DFT results

r²SCAN on r²SCAN+rVV10 geometries gives an O atom (in OH; bonded to H, and to 2 Ir of the surface) of the adsorbed product of the step H2O → OH* + H* (H2O dissociates at a bond to H) on pristine Ir(111) (coverage 0.98 per nm²) (remark: the product may have lower forms) a ground-state QTAIM charge of O of -1.08 e, an O Bader charge (core-hole state, incl. hole charge) of -0.80 e and an adsorbate Bader electron gain in the core-hole state (overstates charge transfer) of 0.59. r²SCAN on r²SCAN+rVV10 geometries gives an O atom (bonded to C and Al, and to Al of the surface) of intact adsorbed AlMe2(OiPr) on Al2O3 (amorphous, 7.2 surface OH per nm²) (coverage 0.90 per nm²) (remark: one small patch, and a learned potential made the glass; the surface is metastable, as it has a lower form; a bond of the surface opens) a ground-state QTAIM charge of O of -1.43 e, an O Bader charge (core-hole state, incl. hole charge) of -0.83 e and an adsorbate Bader electron gain in the core-hole state (overstates charge transfer) of 0.12. r²SCAN on r²SCAN+rVV10 geometries predicts that a surface O atom (bonded to Si, and to Si of the adsorbate; 0.4 Å below the adsorbate-free surface's top heavy atom) beside the adsorbed product of the step O-H* + SiH(NMe2)3 → O-SiH(NMe2)2* + HNMe2 on amorphous SiO2 with 4.1 OH per nm² (coverage 0.69 per nm²) (remark: one small patch, and a learned potential made the glass; the surface is metastable, as it has a lower form; the product may have lower forms) has a ground-state QTAIM charge of O of -1.62 e and an O Bader charge (core-hole state, incl. hole charge) of -0.90 e. r²SCAN gives the Ge-N pair (Ge_Ga–N_O) in beta-gallium oxide (space group C2/m) (charge 0, on the Ga site with 4 O at 1.84 to 1.87 Å and the O site with 4 Ga at 1.87 to 2.07 Å, atom: O with 1 Ge at 1.80 Å and 2 Ga at 1.88 to 1.99 Å, 1.8 Å from the defect) an O Bader charge q (ground state) of -1.30 e and a Δq_Bader(O) relative to the pristine bulk of 0.00 e. r²SCAN predicts that an excess oxygen atom in a-TiSi (in one cell, at the most stable site, with nearby atoms Ti 1.94, Ti 1.98, Ti 1.99, Ti 2.02 Å away) (remark: a learned potential made the glass) has a net Bader charge of the oxygen atom of -1.32 e, an approximate volume change per added O atom of 9.0 Å³ and a maximum host-atom displacement (Ti atom) of 0.52 Å. r²SCAN gives an O atom (bonded to 3 Al at 1.85 to 2.10 Å and 1 W at 2.11 Å; 2.1 Å into the amorphous Al2O3 from the electrode's outer plane) in a stack of W(110)/a-Al2O3/W(110) (+6.2 O/nm²) (remark: one small model of the interface; the stack has a lower, rebuilt form) a ground-state QTAIM charge of O of -1.63 e and an on-site electron population difference, core-hole state minus ground state, in bands within ~1 eV of EF of -0.01. r²SCAN gives the Al-Sn pair (Al_Hf–Sn_Hf) in monoclinic hafnium oxide (space group P21/c) (charge -1, atom: O with 1 Al at 1.92 Å, 1 Sn at 2.07 Å and 1 Hf at 2.14 Å, 1.9 Å from the defect) an O Bader charge q (ground state) of -1.40 e and a Δq_Bader(O) relative to the pristine bulk of -0.11 e. r²SCAN on r²SCAN+rVV10 geometries gives an O atom (in OH; bonded to H, and to Si of the surface) of reacted CF3COOH (split into OH (on Si) and C2F3O (on Ni and Si)) on bare NiSi(010), in the setting Pnma, whose b is the shortest axis (coverage 0.89 per nm²) (remark: the thin slab distorts; the surface is metastable, as it has a lower form; other products may be lower) a ground-state QTAIM charge of O of -1.47 e, an O Bader charge (core-hole state, incl. hole charge) of -0.91 e and an adsorbate Bader electron gain in the core-hole state (overstates charge transfer) of 0.37. r²SCAN gives Al on Zr's site next to interstitial H in monoclinic ZrO2 (space group P21/c) (charge -2) a Bader effective charge of an individual O atom at a distance of 2.6 Å from the defect center of -1.35 e, a Bader effective charge of an individual O atom at a distance of 2.8 Å from the defect center of -1.36 e, a Bader effective charge of an individual O atom at a distance of 2.9 Å from the defect center of -1.39 e, a mean Bader charge on 2 O atoms at 3.0 Å from the defect centre of -1.37 e, a Bader effective charge of an individual O atom at a distance of 3.6 Å from the defect center of -1.29 e and a Bader charge of one O atom 3.8 Å from the defect center (lower value of the 2 types at that distance) of -1.42 e. r²SCAN gives an O atom (bonded to 1 Al at 2.00 Å, 2 W at 2.12 to 2.33 Å and 1 Hf at 2.28 Å; bonded to the added Al; 1.8 Å into the monoclinic HfO2(010) from the electrode's outer plane) at Al on Hf's site (3.0 Å into the monoclinic HfO2(010) from the electrode's outer plane) in a stack of m-HfO2(010) between two W(110) contacts (5.6 extra O/nm²) (remark: one small model of the interface) a ground-state QTAIM charge of O of -1.38 e and an on-site electron population difference, core-hole state minus ground state, in bands within ~1 eV of EF of -0.02. r²SCAN on r²SCAN+rVV10 geometries predicts that a surface O atom (bonded to 2 H and In; donating an H bond to Cl, donating an H bond to O; 0.2 Å above the adsorbate-free surface's top heavy atom) beside intact adsorbed BCl3 on InGaZnO4 (amorphous, 6.9 surface OH per nm²) (coverage 0.86 per nm²) (remark: one small patch, and a learned potential made the glass; the surface is metastable, as it has a lower form; a bond of the surface opens) has a ground-state QTAIM charge of O of -1.35 e and an O Bader charge (core-hole state, incl. hole charge) of -0.86 e. r²SCAN on r²SCAN+rVV10 geometries predicts that an O atom (in C2H4O; bonded to H and C, and to W of the surface) of reacted acetic acid (split into C2H4O (on W) and O (on W)) on bare W(110) (coverage 0.88 per nm²) (remark: other products may be lower) has a ground-state QTAIM charge of O of -1.18 e, an O Bader charge (core-hole state, incl. hole charge) of -0.83 e and an adsorbate Bader electron gain in the core-hole state (overstates charge transfer) of 0.69. r²SCAN predicts that the Al-H pair (Al_Zr–H_i) in ordered Hf0.5Zr0.5O2 (space group Pc) (polar orthorhombic phase, Hf and Zr in alternate (001) planes, charge 0, atom: O with 2 Hf at 2.04 to 2.15 Å and 1 Zr at 2.05 Å, 1.8 Å from the defect) has an O Bader charge q (ground state) of -1.29 e and a Δq_Bader(O) relative to the pristine bulk of 0.05 e. r²SCAN on r²SCAN+rVV10 geometries predicts that an O atom (bonded to C and Ta; one of 5 alike) of gaseous pentaethoxotantalum (Ta(OEt)5) (isolated molecule) has a ground-state QTAIM charge of O of -1.17 e, an O Bader charge (core-hole state, incl. hole charge) of -0.69 e and a peak-to-peak variation of the initial-state oxygen 1s shift among like atoms of 0.24 eV. r²SCAN on r²SCAN+rVV10 geometries predicts that a surface O atom (bonded to 2 Ru, and to Hf of the adsorbate; 0.5 Å above the adsorbate-free surface's top heavy atom) beside intact adsorbed HfBr4 on (0001) face of ruthenium with 25% of its hcp hollows filled by oxygen in a 2×2 superstructure (coverage 0.99 per nm²) (remark: partly dissociated, with a bond stretched by over 18%; a bond of the surface opens) has a ground-state QTAIM charge of O of -1.05 e and an O Bader charge (core-hole state, incl. hole charge) of -0.72 e. r²SCAN predicts that the O-H pair (O_F–H_i) in calcium fluoride (space group Fm-3m) (charge 0, atom: O with 1 H at 0.97 Å, 4 Ca at 2.40 Å and 6 F at 2.69 to 2.82 Å, part of the defect) has an O Bader charge q (ground state) of -1.35 e. r²SCAN on r²SCAN+rVV10 geometries gives a surface O atom (bonded to 3 La; level with the surface's top heavy atom; one of 9 alike) of clean hexagonal La2O3(0001) a ground-state QTAIM charge of O of -1.37 e. r²SCAN gives Sn substituting for Hf (Sn_Hf) in zircon-type hafnium silicate (charge 0, atom: O with 1 Si at 1.63 Å, 1 Sn at 2.09 Å and 1 Hf at 2.26 Å, 2.1 Å from the defect) an O Bader charge q (ground state) of -1.47 e and a Δq_Bader(O) relative to the pristine bulk of 0.01 e. r²SCAN on r²SCAN+rVV10 geometries gives an O atom (bonded to C, and to Ti of the surface) of intact adsorbed CoCp(CO)2 on clean C54 TiSi2(001) surface (coverage 0.64 per nm²) (remark: the thin slab distorts; the surface is metastable, as it has a lower form; at best metastable, as a reacted form is lower; a bond of the surface opens) a ground-state QTAIM charge of O of -1.19 e, an O Bader charge (core-hole state, incl. hole charge) of -0.78 e and an adsorbate Bader electron gain in the core-hole state (overstates charge transfer) of 0.88. r²SCAN on r²SCAN+rVV10 geometries predicts that a surface O atom (bonded to 2 Si; 2.8 Å below the surface's top heavy atom; one of 5 alike) of amorphous Si2N2O with 1.7 NH2, 3.4 OH and 3.4 NH per nm² (remark: one small patch, and a learned potential made the glass; the surface is metastable, as it has a lower form) has a ground-state QTAIM charge of O of -1.64 e, an O Bader charge (core-hole state, incl. hole charge) of -0.93 e and a peak-to-peak variation of the initial-state oxygen 1s shift among like atoms of 0.37 eV.